DFT results

low-density amorphous InGaZnO4 (4.75 g/cm³), nearest metal to an H on metal at an O vacancy holding one H (charge -1; with two electrons trapped on metals); r2SCAN (remark: such values missed their lab check; a learned potential made the glass; some sites may ionize in a larger cell; most sites are probably less stable than at charge +1); size of the quadrupole coupling C_Q of ⁶⁷Zn (mean over 4 sites where that is Zn): 34.8 MHz; size of the quadrupole coupling C_Q of ⁶⁷Zn (lowest of 4 sites where that is Zn): 22.0 MHz; size of the quadrupole coupling C_Q of ⁶⁷Zn (highest of 4 sites where that is Zn): 51.8 MHz; scatter (1σ) of the size of the quadrupole coupling C_Q of ⁶⁷Zn (over 4 sites where that is Zn): 12.8 MHz